{"compound": "Ni2MnTe6", "space_group": "C2/m", "method": "r²SCAN+rVV10", "ρλ product along the least favorable axis [×10⁻¹⁶ Ω m²]": 32.5}
{"compound": "orthorhombic GaPd5Y6", "space_group": "Cmmm", "method": "r²SCAN", "unscreened free-carrier plasma energy ħω_p [eV]": 4.23, "unscreened plasma energy (minimum over polarisation directions) [eV]": 3.88, "energy of the lowest plasmon mode [eV]": 11.41, "−ε_1/ε_2 at 633 nm": 0.53, "solar-weighted absorptance of an optically thick sample [%]": 40, "luminous transmittance of a 10 nm thick film [%]": 50}
{"compound": "monoclinic BrF2SnTl", "space_group": "P21/m", "method": "r²SCAN+rVV10", "Tl 6s PDOS per atom integrated over occupied states": 1.9, "VBM-referenced center of mass of the occupied Tl 6s partial DOS [eV]": -3.34, "Tl 6p PDOS per atom integrated over occupied states": 0.6, "VBM-referenced center of mass of the occupied Tl 6p partial DOS [eV]": -2.94, "Sn 5s PDOS per atom integrated over occupied states": 1.7, "VBM-referenced center of mass of the occupied Sn 5s partial DOS [eV]": -3.89}
{"compound": "tetragonal Cu2La2O6Sr", "space_group": "I4/mmm", "method": "r²SCAN", "d_NN(Cu–O) [Å]": 1.92, "d_NN(La–O) [Å]": 2.32, "d_NN(Sr–O) [Å]": 2.60}
{"compound": "K4Pa3UN8", "space_group": "R-3m", "method": "r²SCAN", "heat of formation [eV atom⁻¹]": -1.4}
{"compound": "orthorhombic BaGd2O5Zn", "space_group": "Pnma", "method": "r²SCAN", "mean Ba Bader volume [Å^3]": 23.3, "mean Gd Bader volume [Å^3]": 14.0, "mean Zn Bader volume [Å^3]": 9.6, "mean O Bader volume [Å^3]": 13.5}
{"compound": "tetragonal CScSnY2", "space_group": "P4/mmm", "method": "r²SCAN", "ρλ product along the least favorable axis [×10⁻¹⁶ Ω m²]": 22.8}
{"compound": "orthorhombic HfRu2Sc2", "space_group": "Cmmm", "method": "r²SCAN", "heat of formation [eV atom⁻¹]": -0.6}
{"compound": "monoclinic Ag5Au5Mg2", "space_group": "C2/m", "method": "r²SCAN", "reflectance at a wavelength of 450 nm [%]": 56, "reflectance at a wavelength of 550 nm [%]": 83, "reflectance at a wavelength of 633 nm [%]": 87, "reflectance at a wavelength of 650 nm [%]": 88}
{"compound": "Sr2PaNpO8", "space_group": "P2/m", "method": "r²SCAN shifted to the HSE06 gap", "static index of refraction (electronic only)": 2.24, "clamped-ion dielectric permittivity ε(∞)": 5.02, "refractive index n (λ = 589 nm)": 2.39, "double refraction at long wavelengths": 0.311, "refractive-index anisotropy at 589 nm": 0.389, "direct absorption onset at α = 1 μm⁻¹ [eV]": 2.60}
{"compound": "monoclinic BiFO3V", "space_group": "P21/c", "method": "r²SCAN+U", "conduction-band effective mass at 2° from the c axis [m_0]": 4.7, "effective electron mass at 2° to the a* axis [m_0]": 6.5, "electron effective mass along [010] [m_0]": 8.0}
{"compound": "Na2MnSe3", "space_group": "C2/m", "method": "r²SCAN", "heat of formation [eV atom⁻¹]": -1.0}